When Ga2PN (P-4m2) (P222 order) is calculated with PBE+D3 (remark: doubtful: it includes the strain energy of another functional's geometry), the total energy with respect to the P-4m2-ordered phase is -0.450 meV atom⁻¹.

We ran r²SCAN+D4 on Hg4S3Te (I-42m, No. 121) (Fmm2 order) (remark: doubtful: it includes the strain energy of another functional's geometry) and found that its total energy with respect to the P-4m2-ordered phase is -1.967 meV atom⁻¹.